When a N-for-O substitution paired with a Ti-for-Zr substitution in m-zirconia (charge +2, spin 1/2, on the O site with 3 Zr at a mean 2.09 Å, about C1 symmetry, nucleus: O with 1 N at 1.36 Å, 2 Zr at 2.26 to 2.28 Å and 1 Ti at 2.28 Å, 1.36 Å from the atom with the most spin) is calculated with DD-PBE0 on HSE06 geometries, the Fermi contact hyperfine coupling a_iso of ¹⁷O is -10.6 MHz, the anisotropic ¹⁷O hyperfine coupling constant b (A∥ = a + 2b) is -21.3 MHz, the ¹⁷O NQCC is -11.1 MHz and the net spin within the atom's Voronoi cell is 0.123 electrons.

We ran DD-PBE0 on HSE06 geometries on a C-for-O substitution paired with a Ca-for-Al substitution in alpha-alumina (R-3c, #167) (charge 0, spin 1/2, about C1 symmetry, nucleus: O with 1 C at 1.51 Å and 3 Al at 1.86 to 2.20 Å, 1.51 Å from the atom with the most spin) (remark: this charge is never the stable one) and found that its Fermi contact hyperfine coupling a_iso of ¹⁷O is -8.04 MHz, its anisotropic ¹⁷O hyperfine coupling constant b (A∥ = a + 2b) is -10.6 MHz, its ¹⁷O NQCC is -9.15 MHz and its net spin within the atom's Voronoi cell is 0.052 electrons.

We ran PBEsol on HSE06 geometries on a Si-for-Hf substitution paired with a Si-for-Hf substitution in HZO (HfZrO4) (Pc, #7) (polar orthorhombic phase, Hf and Zr in alternate (001) planes, charge -1, spin 1/2, about C1 symmetry, nucleus: O with 2 Zr at 2.09 to 2.31 Å and 2 Hf at 2.18 to 2.27 Å, 3.91 Å from the atom with the most spin) (remark: this charge is never the stable one) and found that its Fermi contact hyperfine coupling a_iso of ¹⁷O is -4.13 MHz, its anisotropic ¹⁷O hyperfine coupling constant b (A∥ = a + 2b) is -1.59 MHz, its ¹⁷O NQCC is -1.13 MHz and its net spin within the atom's Voronoi cell is 0.024 electrons.

We ran DFT-HSE06 on a Be-for-Ga substitution paired with a Ga vacancy defect in monoclinic gallium oxide (charge -1, spin 1/2, on the Ga site with 4 O at a mean 1.84 Å and the Ga site with 6 O at a mean 2.00 Å, about C1 symmetry, nucleus: O with 1 O at 1.30 Å and 1 Ga at 1.97 Å, 1.3 Å from the atom with the most spin) (remark: this charge is never the stable one; the ground state is unsure) and found that its Fermi contact hyperfine coupling a_iso of ¹⁷O is -44.3 MHz, its anisotropic ¹⁷O hyperfine coupling constant b (A∥ = a + 2b) is -78.6 MHz, its ¹⁷O NQCC is -13.6 MHz, its EFG asymmetry parameter η is 0.70, its net spin within the atom's Voronoi cell is 0.443 electrons and its s-projected spin magnetization within the atom's PAW sphere is 0.008 electrons.

We ran PBEsol on HSE06 geometries on a Ba-for-Hf substitution paired with a Ta-for-Hf substitution in baddeleyite-type hafnium oxide (charge 0, spin 1/2, about C1 symmetry, nucleus: O with 2 Hf at 2.00 to 2.06 Å, 1 O at 2.04 Å and 1 Ba at 2.45 Å, 2.04 Å from the atom with the most spin) (remark: this charge is never the stable one) and found that its Fermi contact hyperfine coupling a_iso of ¹⁷O is -46.2 MHz, its anisotropic ¹⁷O hyperfine coupling constant b (A∥ = a + 2b) is -65.0 MHz, its ¹⁷O NQCC is -5.51 MHz and its net spin within the atom's Voronoi cell is 0.399 electrons.